Calculated properties

Formula & Symmetry & System & Functional & Remark & Result \\
\hline
In1 Ni2 Sb1 & Pmn2$_{1}$, no. 31 & (100) surface, 7.6 Å film & GGA-PBEsol & - & WF 4.47 eV \\
TiNbSi4 & Amm2 & - & MACE-MPA-0 (machine-learned potential) & - & G$_{H}$ 91.86 GPa; Hill-averaged Young's modulus 231.0 GPa \\
Mg3 O4 Zn1 & P3m1, no. 156 & In$_\text{Zn}$, 1 in 4 & HSEsol & - & calculated widest DOS gap near the Fermi level E$_{F}$ 2.923 eV; calculated occupied-unoccupied gap 0.000 eV \\
Co1 Cu1 Te4 & P2$_{1}$/c, no. 14 & (001) surface, 12.7 Å film & GGA-PBEsol & - & surface energy σ 0.53 J m-2 \\
FeB-type TiSi & - & (001) surface, 5.0 Å film & GGA-PBEsol & - & density of states within about 0.2 eV of the Fermi energy 1.217 states/eV per atom \\
Ta2NbP3 & C2 & W substituting for Ta (site 1 of 2), 1 in 10 & r2SCAN meta-GGA & - & density of states within about 0.4 eV of the Fermi energy 0.182 states/eV per atom \\
monoclinic InGaO$_{3}$ & - & (100) surface, 6.4 Å film & DFT-LDA & doubtful: it includes the strain energy of another functional's geometry & surface energy σ 0.63 J m-2 \\
Fe1 Pb3 Pt2 Th3 & P$\bar{6}$, no. 174 & - & SevenNet-0 (machine-learned potential) & - & largest normal-mode wavenumber at the simulation cell's Brillouin-zone center 131.2 1/cm; mixing energy relative to ThPtPb and ThFePb in the P$\bar{6}$2m structure 43.97 meV per atom \\
C1 Ge1 Si2 & R3m, no. 160 & under +0.5% of biaxial strain in the (0001) plane (on the ordered crystal's own axes) & SCAN & - & density of states within about 0.4 eV of the Fermi energy 0.169 states/eV per atom \\
Cr1 Mo1 O5 S1 & Pm, no. 6 & - & PET-OMat-S+D3(BJ) (machine-learned potential) & without LO-TO splitting & highest-frequency Γ mode without LO–TO splitting 979 1/cm \\
B2 Te5 & I4/m, no. 87 & - & GGA-PBE & - & E$_{form}$ 0.20 eV/atom \\
In2SeS & R3m & sheet, 1 layer & r2SCAN+D3(BJ) & doubtful & hole effective mass m$_{h}$* harmonically averaged over directions 3.559 m0 \\
Hg1 N2 Si1 & P3m1, no. 156 & (11$\bar{2}$0) surface, 4.7 Å film & r2SCAN meta-GGA & doubtful: it includes the strain energy of another functional's geometry & surface energy σ 0.24 J m-2 \\
Hf3ZrO8 & I-42m & - & GGA-PBEsol & doubtful & effective mass of electrons 0.85 m0 \\
Si4 Ti1 V1 & F222, no. 22 & (110) surface, 4.1 Å film & GGA-PBE & - & surface energy σ 1.83 J m-2 \\
S2 Se4 Sn3 & P3m1, no. 156 & - & PBE+D3(BJ) & - & lattice constant a 3.777 Å; c 17.96 Å \\
α-Co & P6$_{3}$/mmc, no. 194 & (0001) surface, 5.9 Å film & DFT-LDA & - & net magnetization 1.64 Bohr magnetons per atom \\
Co1 Cu1 Ni1 Pd1 & Pmm2, no. 25 & - & GGA-PBE & - & density of states within about 0.4 eV of the Fermi energy 1.086 states/eV per atom; spin polarization P close to the Fermi level -58.73 %; maximum local spin moment 1.841 Bohr magnetons; mixing energy relative to CoNiCu$_{2}$ and CoNiPd$_{2}$ in the Pmm2 structure -22.97 meV per atom \\
GeSiO4 & P21/c & (001) surface, 7.0 Å film & GGA-PBEsol & - & ionization energy 7.18 eV \\
Br1 Cl1 N2 Ti2 & R3m, no. 160 & isolated sheet, 1 layer & rSCAN & doubtful & ionization energy 6.41 eV \\
CoNi3Si8 & Pm-3m & Ru substituting for Ni, 1 in 12 & GGA-PBEsol & doubtful & substitution energy E$_{sub}$ -0.49 eV \\
Hf1 S8 Ti3 & Cmmm, no. 65 & - & GGA-PBE & - & average volume per atom 20.6 Å³/atom \\
Co1 Pd1 & Fd$\bar{3}$m, no. 227 & (001) surface, 7.5 Å film & PET-OMat-S (machine-learned potential) & - & surface energy σ 1.66 J m-2 \\
Cu4 Li1 Y1 & F$\bar{4}$3m, no. 216 & Ag$_\text{Cu}$, 1 in 16 & vdW-DF & - & density of states within about 0.4 eV of the Fermi energy 0.501 states/eV per atom \\